Simulation summary

Q: What does r2SCAN give for niobium diantimonide (space group No. 12) (biaxial ε∥ = +1.6%, (010) plane)?
A: The theoretical VBM–CBM gap is 0.00 eV.